According to LDA on r²SCAN+rVV10 geometries, a free-standing (001) film of 6 cation layers cut from monoclinic (P21/c) HfO2 (2×1 cell, bare, doped with 1 Nb for Hf and 1 N for O per 53 Å² cell, dopants in the middle layers) (remark: not checked against measurements) has a solution energy (taking up monoclinic NbON and giving off monoclinic HfO2) of 0.613 eV per Nb and a magnitude of the change on doping in the vacuum-level step of 0.12 eV.